Simulation summary

Crystal; Symmetry; System; Theory; Remark; Result
Au2In2Se3S; Pm; -; r2SCAN+D3(BJ); -; lowest Γ-point phonon frequency excluding acoustic modes (imaginary reported as negative) 35.11 cm⁻¹
CrAgTe4; P2/m; -; PBEsol; not the ground state; lowest Γ-point phonon frequency excluding acoustic modes (imaginary reported as negative) 50.71 cm⁻¹
MgCd2Zn3Te6; P3m1; -; HSE06; -; "calculated smallest direct gap 1.759 eV; hole effective mass (harmonic mean over directions) 0.349 m_e"
CoNi2Cu3Zn3Al3; Cmm2; -; r²SCAN; -; average volume per atom 12 A^3/atom
LiZnNO4; I-4; -; MS-PBEl; -; calculated band gap 4.7 eV
B7NP6; I-4m2; [001] axis strained uniaxially by -2.4%; r²SCAN; without LO-TO splitting; maximum zone-center phonon frequency (no LO-TO splitting) 891 cm⁻¹
KRb3Ge2As4; Cm; -; PET-MAD-S 1.6 (machine-learned potential); -; "shear modulus (VRH average) 10.08 GPa; Hill-averaged Young's modulus 26.02 GPa; maximum zone-centre phonon frequency ω_max of the modelled cell 268.1 cm⁻¹; enthalpy of mixing ΔH_mix from the Ibam end members Rb2GeAs2 and K2GeAs2 2.184 meV atom⁻¹; Poisson's ratio from the Hill-averaged bulk and shear moduli 0.290; speed of sound (longitudinal, polycrystalline) 3.035 km/s"
Mg3Al2O6; R3m; -; r²SCAN; -; "ρ_calc 3.226 g cm⁻³; mean NN distance 1.916 Å; unit-cell edge length a 3.137 Å; c-axis lattice parameter 40.39 Å; average distance from the Al site to its first coordination shell 1.943 Å"
MnFeS2; P-4m2; -; rVV10+SOC; -; calculated band gap 0.0 eV
Cu4AlGaS6; Cm; (001) plane strained biaxially by -1.2%; HISS; -; "near-Fermi-level density of states (DOS, window half-width ≈ 0.4 eV) 0.360 states/eV per atom; strain energy 2.189 meV atom⁻¹; mean in-plane stress σ∥ (positive = tensile) -1.686 GPa"
Ti4Co3Cu; Pmmm; -; EAM (force field); -; average volume per atom 14 A^3/atom
InGa2P2As; I-4m2; under 3 GPa pressure; PBEsol; -; average volume per atom 22 A^3/atom